Computed values

MACE-MPA-0 (machine-learned potential) run on Ni4Co2Fe [R-3m, #166] (remark: without LO-TO splitting) finished: top zone-centre optical mode = 266 1/cm
SevenNet-l3i5 (machine-learned potential) run on Si3Ge2Sn [P3m1, #156] (remark: without LO-TO splitting) finished: top zone-centre optical mode = 427 1/cm